Simulation summary

SiO2/Si0.75Ge0.25(001) strained to Si, Si dangling bond (backed by two Si and one Ge, a centre of the Pb family) with B in place of the Si near the interface, 0.9 Å into the Si0.75Ge0.25 from interface 1 / r2SCAN meta-GGA (remark: one site in one model; one charge is only metastable; the same calculation in HSE06 missed its lab check) / ε(0/-1) − E_VBM, Si0.75Ge0.25: 0.60 eV